Computed values

Calculations on BaSrZnAg (F-43m, cubic) with HISS (remark: without LO-TO splitting) yield a highest-frequency Γ mode without LO–TO splitting of 104 cm-1. Calculations on W2GaC (P63/mmc) (at 3 GPa) with MACE-MPA-0 (machine-learned potential) (remark: without LO-TO splitting) yield a highest-frequency Γ mode without LO–TO splitting of 406 cm-1. Calculations on SiCN<sub>2</sub> (Pmn2<sub>1</sub>, orthorhombic) (+1% equibiaxial strain in (001)) with GGA-PBEsol (remark: without LO-TO splitting) yield a highest-frequency Γ mode without LO–TO splitting of 1149 cm-1. Calculations on CsAcSeTe (R3m) (-2.4% uniaxial strain along [0001]) with HSE (remark: without LO-TO splitting) yield a highest-frequency Γ mode without LO–TO splitting of 129 cm-1. Calculations on Ag<sub>2</sub>Au<sub>2</sub>SnPbO<sub>4</sub> (C2, monoclinic) with GGA-PBEsol (remark: without LO-TO splitting) yield a highest-frequency Γ mode without LO–TO splitting of 536 cm-1. Calculations on Sr<sub>2</sub>MnO<sub>3</sub> (Immm, orthorhombic) (uniaxial [010] strain of -1%) with SevenNet-0 (machine-learned potential) (remark: without LO-TO splitting) yield a highest-frequency Γ mode without LO–TO splitting of 463 cm-1. With r²SCAN, we obtain for In<sub>3</sub>GaN<sub>2</sub>As<sub>2</sub> (Cmm2, orthorhombic) (remark: without LO-TO splitting) a highest-frequency Γ mode without LO–TO splitting of 457 cm-1. With MEAM (force field), we obtain for PtNi (R-3m) (+1% biaxial strain in the (11-20) plane, other dimensions held) (remark: without LO-TO splitting) a highest-frequency Γ mode without LO–TO splitting of 216 cm-1. With MACE-MPA-0 (machine-learned potential), we obtain for Nb<sub>2</sub>AuC (R-3m, rhombohedral) (+0.5% equibiaxial strain in (10-10)) (remark: without LO-TO splitting) a highest-frequency Γ mode without LO–TO splitting of 453 cm-1. Calculations on In2Ga6Se7S (P3m1) (+1% biaxial strain in the (0001) plane) with rVV10 (remark: without LO-TO splitting) yield a highest-frequency Γ mode without LO–TO splitting of 285 cm-1. Calculations on CaSnF<sub>6</sub> (P312, trigonal) (at a pressure of 16 GPa) with r²SCAN (remark: without LO-TO splitting) yield a highest-frequency Γ mode without LO–TO splitting of 661 cm-1. Calculations on Zn<sub>4</sub>Cu<sub>4</sub>As<sub>3</sub>P (I4mm, tetragonal) with GGA-PBEsol (remark: without LO-TO splitting) yield a highest-frequency Γ mode without LO–TO splitting of 306 cm-1.